First-principles data

Compound & Space group & Case & Functional & Density of states N(E) averaged over approximately E$_{F}$ ± 0.2 eV [states/eV per atom] \\
\hline
VNiGe (001) surface & P2$_{1}$/m, monoclinic & 6.7 Å thick layer & TM & 0.667 \\